Computed values

Calculations on the (11$\bar{2}$0) face of Si$_2$CGe (space group R3m, no. 160) (film 7.1 angstroms in thickness) with PET-OMat-S (machine-learned potential) yield a surface energy of 1.1 J/m2. With DFT (LDA), we obtain for the (100) surface of CaCo2P2 (space group I4/mmm) (5.7 Å film) a surface energy of 1.7 J/m2.